tetragonal Cs2Cd2SbBi in P4mm, #99 | PBEsol | lowest q = 0 optical phonon frequency ν_opt (minus sign if imaginary) 22.61 cm^-1
stannite ZnCu2SiTe4, +0.8% equibiaxial strain in (001) | optB88-vdW | mean atomic volume 28.3 Å3/atom
trigonal diniobium carbide in P-3m1, #164, -1% equibiaxial strain in (11-20) | r²SCAN | a-axis lattice constant 3.115 Å | c-axis length 4.933 Å | mass density 7.859 g/cm³ | mean nearest-neighbor separation 2.178 Å | shortest bond length from Nb to its first coordination sphere 2.178 Å | maximum first-shell bond length around niobium 2.197 Å [observed: unstrained Nb2C (Mo2C type, P-3m1): density = 7.85 g/cm³ (x-ray); unstrained Nb2C (Mo2C type, pseudohexagonal, P-3m1): a = 3.128, c = 4.974 Å]
B4 zinc oxide, -2.4% equibiaxial strain in (10-10) | HSE06 | theoretical electronic band gap 2.48 eV [observed: unstrained ZnO (wurtzite, P63mc): band gap = 3.2 eV]
monoclinic SnNbHf2S8 in P2/m, #10, uniaxially strained by -1% along [001] | rVV10 | mean atomic volume 22.3 Å3/atom
orthorhombic PtNiFe2Ge8 in Immm, #71 | PBEsol+DMFT | maximum PM-phase persistent d-shell moment 0.585 μ_B | max. d-shell μ_inst 1.713 μ_B | ratio of the quasiparticle effective mass to the band mass 1.674
monoclinic NiC2N2SeS in Cm, #8, parallel spin configuration | LDA | highest spin magnetic moment among all atomic sites 1.192 μ_B
tetragonal GaSc2YC in P4/mmm, #123 | PBEsol | bulk modulus B0 99 GPa
tetragonal Mn3NbTi2 in P4/mmm, #123 | PET-OMat-S (machine-learned potential) | bulk modulus B0 171 GPa
tetragonal Ta2PbK2O7 in I4/mmm, #139 | LDA | bulk modulus B0 124 GPa
cyclohexasulfur (sulfur) | HSE06+D3 | a-axis lattice constant 10.92 Å | c-axis length 4.537 Å | mass density 2.046 g/cm³ | mean nearest-neighbor separation 2.044 Å | shortest bond length from S to its first coordination sphere 2.044 Å | maximum first-shell bond length around sulfur 2.044 Å [observed: a = 10.9, c = 4.27 Å (rhombohedral), density = 2.14 g/cm³ (epsilon rhombohedral (S6 rings))]
FeCo4In5 in P4/mmm | r²SCAN | DOS near EF (about ±0.2 eV) 0.570 states/eV per atom | highest spin magnetic moment among all atomic sites 2.881 μ_B
orthorhombic Bi2PbBa in Cmcm, #63 | v2-sregTM | DOS near EF (about ±0.2 eV) 0.411 states/eV per atom
LiSr2AgP2 in P-6m2 | SOGGA11 | mean atomic volume 24.0 Å3/atom
Fe3PtPdNi7 in Pmmm, +5.4% shear strain between [010] and [001] | BEEF-vdW | DOS near EF (about ±0.4 eV) 0.936 states/eV per atom | spin polarization P close to the Fermi level -64.00 % | highest spin magnetic moment among all atomic sites 2.986 μ_B
tetragonal SnAg2CaS4 in I-42m, #121 | HSE06 | enthalpy of formation -0.78 eV per atom